| Crystal | Symmetry | System | Method | Mean atomic volume [Å3/atom] |
|---|---|---|---|---|
| Ga5AlP4Sb2 | P3m1 | - | r2SCAN | 23 |
| orthorhombic AuAlSTe | I2$_{1}$2$_{1}$2$_{1}$, #24 | - | PBEsol | 25 |
| tetragonal Zr$_{2}$RuGe$_{2}$ | P4/mbm, #127 | +0.5% uniaxial strain along [110] | r2SCAN | 18 |
| tetragonal SrPd$_{2}$Pb$_{2}$ | P4/nmm, #129 | - | SCAN+rVV10 | 24 |